Computed values

Within r2SCAN+rVV10, In8P5As3 (space group Pm, #6) is found to have a harmonic mean of the directional hole effective masses of 0.108 m_e.